Calculated properties

crystal; system; functional; remark; ΔEB(Zn 2p) with respect to the pristine-film Zn average [eV]
amorphous InGaZnO₄; "Zn atom (neighbours O at 1.93, 1.93, 1.96 and 2.12 Å; nearest metal Zn at 2.94 Å; 3.39 Å from the defect) at an O vacancy (charge +2; the missing O was bonded to 2 In and 1 Zn; nearest metals Zn at 2.0 Å, In at 2.1 Å, In at 2.3 Å, Zn at 2.7 Å and Zn at 3.1 Å)"; r2SCAN ΔSCF; "not checked against measurements; a learned potential made the glass; without the cell's charged background, about 0.2 eV higher per unit of positive charge"; -0.07